Simulation summary

[r2SCAN] a-InGaZnO4 at a low density of 4.75 g/cm³, Zn atom (neighbours O at 1.89, 1.90 and 2.04 Å; nearest metal In at 2.83 Å; 1.87 Å from the defect) at an O vacancy (charge +1; the missing O was bonded to 1 In, 1 Ga and 1 Zn; nearest metals Zn at 1.9 Å, In at 2.1 Å, Ga at 2.1 Å, Ga at 3.1 Å and Zn at 3.7 Å) (remark: not checked against measurements; a learned potential made the glass; the isotropic part lacks core polarization; this form is never the stable one in HSE06): isotropic ⁶⁷Zn hyperfine coupling = 66.3 MHz, principal ⁶⁷Zn hyperfine value (smallest in size) = 60.3 MHz, principal ⁶⁷Zn hyperfine value (middle in size) = 61.4 MHz, principal ⁶⁷Zn hyperfine value (largest in size) = 77.2 MHz
[LAK on r2SCAN geometries] amorphous In-Ga-Zn-O (In:Ga:Zn = 1:1:2), Zn atom (neighbours O at 1.97, 1.98, 2.01 and 2.01 Å; nearest metal Zn at 2.87 Å; 5.08 Å from the defect) at an O vacancy (charge +1; the missing O was bonded to 2 Ga and 1 Zn; nearest metals Ga at 1.9 Å, Zn at 2.6 Å, Ga at 2.9 Å, Zn at 3.1 Å and Zn at 3.2 Å) (remark: not checked against measurements; a learned potential made the glass; the isotropic part lacks core polarization; this form is never the stable one in HSE06): isotropic ⁶⁷Zn hyperfine coupling = 18.7 MHz, principal ⁶⁷Zn hyperfine value (smallest in size) = 17.6 MHz, principal ⁶⁷Zn hyperfine value (middle in size) = 18.0 MHz, principal ⁶⁷Zn hyperfine value (largest in size) = 20.5 MHz
[HSE06 on r2SCAN geometries] a-GaZnO (Ga:Zn = 1:1), Zn atom (neighbours O at 1.92, 1.93, 1.97 and 2.02 Å; nearest metal Ga at 2.93 Å; 4.9 Å from the defect) at an O vacancy holding one H (charge 0; as H on metal; the missing O was bonded to 2 Ga and 1 Zn; nearest metals Ga at 1.9 Å, Ga at 1.9 Å, Zn at 2.0 Å, Ga at 3.6 Å and Ga at 3.6 Å) (remark: not checked against measurements; a learned potential made the glass; it may ionize in a larger cell; the isotropic part lacks core polarization; this form is never the stable one in HSE06): isotropic ⁶⁷Zn hyperfine coupling = 15.1 MHz, principal ⁶⁷Zn hyperfine value (smallest in size) = 14.3 MHz, principal ⁶⁷Zn hyperfine value (middle in size) = 14.8 MHz, principal ⁶⁷Zn hyperfine value (largest in size) = 16.4 MHz
[HSE06 on r2SCAN geometries] a-InZnO (In:Zn = 1:3), Zn atom (neighbours O at 1.91, 1.94 and 1.96 Å; nearest metal Zn at 2.97 Å; 2.37 Å from the defect) at an O vacancy (charge +1; the missing O was bonded to 4 Zn; nearest metals Zn at 1.9 Å, Zn at 2.1 Å, Zn at 2.3 Å, Zn at 2.4 Å and Zn at 3.4 Å) (remark: not checked against measurements; a learned potential made the glass; the structure isn't a minimum in HSE06; it may ionize in a larger cell; the isotropic part lacks core polarization; this form is never the stable one in HSE06): isotropic ⁶⁷Zn hyperfine coupling = 23.7 MHz, principal ⁶⁷Zn hyperfine value (smallest in size) = 21.0 MHz, principal ⁶⁷Zn hyperfine value (middle in size) = 21.9 MHz, principal ⁶⁷Zn hyperfine value (largest in size) = 28.3 MHz
[HSE06 on r2SCAN geometries] a-GaZnO (Ga:Zn = 1:5), Zn atom (neighbours O at 1.97, 1.97 and 2.27 Å; nearest metal Zn at 2.62 Å; 1.92 Å from the defect) with the most spin in its sphere at an O vacancy holding one H (charge 0; as H on metal; the missing O was bonded to 4 Zn; nearest metals Zn at 1.9 Å, Zn at 1.9 Å, Zn at 1.9 Å, Zn at 2.7 Å and Zn at 2.9 Å) (remark: not checked against measurements; a learned potential made the glass; it may ionize in a larger cell; the isotropic part lacks core polarization; this form is never the stable one in HSE06): isotropic ⁶⁷Zn hyperfine coupling = 395 MHz, principal ⁶⁷Zn hyperfine value (smallest in size) = 382 MHz, principal ⁶⁷Zn hyperfine value (middle in size) = 386 MHz, principal ⁶⁷Zn hyperfine value (largest in size) = 415 MHz
[LAK on r2SCAN geometries] amorphous In-Zn oxide (In:Zn = 1:5), Zn atom (neighbours O at 1.95, 1.96 and 2.00 Å; nearest metal Zn at 2.69 Å; 1.85 Å from the defect) at an O vacancy (charge +1; the missing O was bonded to 4 Zn; nearest metals Zn at 1.8 Å, Zn at 1.9 Å, Zn at 2.0 Å, Zn at 2.5 Å and Zn at 3.2 Å) (remark: not checked against measurements; a learned potential made the glass; the isotropic part lacks core polarization; this form is never the stable one in HSE06): isotropic ⁶⁷Zn hyperfine coupling = 109 MHz, principal ⁶⁷Zn hyperfine value (smallest in size) = 100 MHz, principal ⁶⁷Zn hyperfine value (middle in size) = 102 MHz, principal ⁶⁷Zn hyperfine value (largest in size) = 125 MHz
[r2SCAN] amorphous In-Ga-Zn-O (In:Ga:Zn = 1:3:6), Zn atom (neighbours O at 1.93, 2.07 and 2.17 Å; H at 1.59 Å; nearest metal Ga at 2.72 Å; 1.59 Å from the defect) at an O vacancy holding one H (charge 0; as H on metal; the missing O was bonded to 1 Ga and 2 Zn; nearest metals Ga at 1.7 Å, Zn at 1.8 Å, Zn at 2.2 Å, Zn at 2.6 Å and Ga at 3.2 Å) (remark: not checked against measurements; a learned potential made the glass; the isotropic part lacks core polarization; this form is never the stable one in HSE06): isotropic ⁶⁷Zn hyperfine coupling = -27.0 MHz, principal ⁶⁷Zn hyperfine value (smallest in size) = -16.2 MHz, principal ⁶⁷Zn hyperfine value (middle in size) = -28.5 MHz, principal ⁶⁷Zn hyperfine value (largest in size) = -36.3 MHz